## Sr2RuFeO6 in C2/m, #12, ε_[100] = +0.5%, uniaxial
GGA-PBEsol results
density of electronic states g(E) within roughly 0.2 eV on either side of the Fermi level: 0.479 states/eV per atom
electron spin polarization in an energy window around EF: 28.16 %
largest local magnetic moment (spin contribution): 2.843 μ_B

## Sr2ZrAu3Sb4 in P-4m2
HISS results
density of electronic states g(E) within roughly 0.2 eV on either side of the Fermi level: 0.378 states/eV per atom

## Cu3Au-type CrPt3
BEEF-vdW results
density of electronic states g(E) within roughly 0.2 eV on either side of the Fermi level: 1.202 states/eV per atom
mean Fermi velocity ⟨vF⟩: 3.234 10⁵ m/s
electron spin polarization in an energy window around EF: 54.55 %
largest local magnetic moment (spin contribution): 2.741 μ_B
expt.: ordered moment = 2.22 μB (for Cr, 300 K, ordered alloy)

## Sc2MnRu3 in P-3m1, #164
GGA-PBEsol results
density of electronic states g(E) within roughly 0.2 eV on either side of the Fermi level: 0.758 states/eV per atom
electron spin polarization in an energy window around EF: 42.47 %
largest local magnetic moment (spin contribution): 2.594 μ_B